First-principles data

* c-boron nitride, C-O pair (C_B–O_N), charge +1, spin 1/2, about C3v symmetry, nucleus: N with 1 C at 1.44 Å and 3 B at 1.58 to 1.60 Å, 1.44 Å from the atom with the most spin, mean of 3 alike: PBEsol on HSE06 geometries isotropic ¹⁴N hyperfine coupling a -4.41 MHz, axial ¹⁴N hyperfine coupling b (A∥ = a + 2b) 1.97 MHz, quadrupole coupling eQVzz/h of ¹⁴N 2.30 MHz, net spin on the atom (in its Voronoi cell) 0.026 electrons
* wurtzite AlN (P63mc), C on N's site next to Ca on Al's site, charge +1, spin 1/2, about Cs symmetry, nucleus: N with 4 Al at 1.87 to 1.90 Å, 5.18 Å from the atom with the most spin: DD-PBE0 on HSE06 geometries (remark: this charge is never the stable one) isotropic ¹⁴N hyperfine coupling a -4.59 MHz, axial ¹⁴N hyperfine coupling b (A∥ = a + 2b) -2.40 MHz, quadrupole coupling eQVzz/h of ¹⁴N 0.41 MHz, net spin on the atom (in its Voronoi cell) -0.046 electrons
* beta-silicon nitride, Ir-on-Si substitution, charge 0, spin 1/2, about Cs symmetry, nucleus: N with 2 Si at 1.69 to 1.71 Å and 1 Ir at 1.97 Å, 1.97 Å from the atom with the most spin, mean of 2 alike: DD-PBE0 on HSE06 geometries isotropic ¹⁴N hyperfine coupling a 4.72 MHz, axial ¹⁴N hyperfine coupling b (A∥ = a + 2b) 5.10 MHz, quadrupole coupling eQVzz/h of ¹⁴N -2.72 MHz, net spin on the atom (in its Voronoi cell) 0.093 electrons
* wurtzite gallium nitride, Mo interstitial, charge +3, spin 3/2, about Cs symmetry, nucleus: N with 4 Ga at 2.02 to 2.07 Å and 1 Mo at 2.19 Å, 2.19 Å from the atom with the most spin, mean of 2 alike: PBEsol on HSE06 geometries isotropic ¹⁴N hyperfine coupling a 1.64 MHz, axial ¹⁴N hyperfine coupling b (A∥ = a + 2b) -0.87 MHz, quadrupole coupling eQVzz/h of ¹⁴N -0.37 MHz, net spin on the atom (in its Voronoi cell) 0.116 electrons
* sinoite (disilicon dinitride oxide), Mn-on-Si substitution, charge -2, spin 5/2, about C1 symmetry, nucleus: N with 2 Si at 1.64 Å and 1 Mn at 2.02 Å, 2.02 Å from the atom with the most spin: PBEsol on HSE06 geometries isotropic ¹⁴N hyperfine coupling a 1.42 MHz, axial ¹⁴N hyperfine coupling b (A∥ = a + 2b) 0.46 MHz, quadrupole coupling eQVzz/h of ¹⁴N 1.10 MHz, net spin on the atom (in its Voronoi cell) 0.097 electrons
* monoclinic hafnia (P21/c, #14), N-Zr pair (N_O–Zr_Hf), charge 0, spin 1/2, on the O site with 3 Hf at a mean 2.08 Å, about C1 symmetry, nucleus: N with 2 Hf at 2.10 to 2.11 Å and 1 Zr at 2.19 Å, part of the defect and with the most spin: PBEsol on HSE06 geometries (remark: this charge is never the stable one) isotropic ¹⁴N hyperfine coupling a 12.8 MHz, axial ¹⁴N hyperfine coupling b (A∥ = a + 2b) 32.1 MHz, quadrupole coupling eQVzz/h of ¹⁴N 6.17 MHz, net spin on the atom (in its Voronoi cell) 0.753 electrons